Simulation summary

Task: estimate the hybrid DFT (HSE06) result for H_i near the SiO₂/Si₀.₇₅Ge₀.₂₅(110) interface, Si₀.₇₅Ge₀.₂₅ strained to Si (0.6 Å into the Si0.75Ge0.25 from interface 2, bonded to 1 O at charge +1, bonded to 1 Si at charge -1) (remark: one site in one model; its depth differs with its charge; this method missed its lab check).
Answer: Et − Ev (+1/-1), Si₀.₇₅Ge₀.₂₅ 0.60 eV, trap depth below the Si₀.₇₅Ge₀.₂₅ conduction band edge, +1/-1 transition 0.29 eV, (+1/-1) charge transition level above the VBM of amorphous SiO₂ 4.47 eV and CTL (+1/-1) depth below the a-SiO₂ CBM 3.00 eV

Q: What does hybrid DFT (HSE06) give for interstitial H near the interface of Si₀.₇₅Ge₀.₂₅ on Si(001) with the Si₀.₇₅Ge₀.₂₅ coherently strained (1.3-Å depth in Si₀.₇₅Ge₀.₂₅ relative to interface 1, 2 Si first neighbours at q = +1 versus 1 at q = -1) (remark: one site in one model; a metastable level; its depth differs with its charge; this method missed its lab check)?
A: The Et − Ev (+1/0), Si₀.₇₅Ge₀.₂₅ is 0.69 eV, the trap depth below the Si₀.₇₅Ge₀.₂₅ conduction band edge, +1/0 transition is 0.22 eV, the Fermi energy relative to the Si VBM at which charge states +1 and 0 are equally stable is 0.95 eV and the trap depth below the Si conduction band, +1/0 transition is 0.17 eV.

Task: estimate the TASK result for an O vacancy with added 2 F near the interface of HfO2/SiO2 on Si0.75Ge0.25(001) strained to Si (0.1 Å into the amorphous SiO2 from interface 1, the upper (001) face of Si0.75Ge0.25 against SiO2) (remark: one site in one model; one charge is only metastable; the same calculation in HSE06 missed its lab check).
Answer: Et − Ev (+2/+1), Si₀.₇₅Ge₀.₂₅ -0.19 eV, Et − Ev (+2/0), Si₀.₇₅Ge₀.₂₅ -1.15 eV and Et − Ev (+1/0), Si₀.₇₅Ge₀.₂₅ -2.10 eV